DFT results

VIr in I4₁/amd, #141
functional: DFT (r2SCAN)
ρ: 14.75 g/cm^3
mean NN distance: 2.633 angstrom
a-axis lattice constant: 3.724 angstrom
c-axis lattice parameter: 7.897 angstrom
mean V-site bond distance (CN = 12): 2.687 angstrom

FrRb₂Ag₃As₂ in R3̄m, #166
functional: B1WC
calculated VBM–CBM gap: 1.98 eV